DFT results

Crystal  Space group  Theory  Δn at 248 nm (HSE06 bands)  HSE06 refractive index at 248 nm
Ca$_{3}$PdP$_{2}$  Pnma, No. 62  HSE06 hybrid DFT  0.137  1.96
wurtzite MnSe  -  HSE06 hybrid DFT  0.265  2.87
defect chalcopyrite CoGa$_{2}$S$_{4}$  -  HSE06 hybrid DFT  0.124  2.93